A neutral Pd vacancy (site 2 of 5) in VPd14Al (P4/mmm) (32-atom cell) was studied in MS-PBEl, where its density of electronic states g(E) within roughly 0.4 eV on either side of the Fermi level equals 1.123 states/eV per atom, its spin polarisation of the electronic states near the Fermi level equals 14.38 %, its net spin magnetic moment per cell equals 0.937 μ_B and its maximum spin magnetic moment on a single atom equals 1.426 μ_B. Within r²SCAN, Sc substituting for Ti in TiMnFe4 (F-43m) (1 in 4) (remark: doubtful) is found to have a density of electronic states g(E) within roughly 0.4 eV on either side of the Fermi level of 0.819 states/eV per atom, a spin polarisation of the electronic states near the Fermi level of -16.81 %, a net spin magnetic moment per cell of 44.97 μ_B and a maximum spin magnetic moment on a single atom of 3.639 μ_B.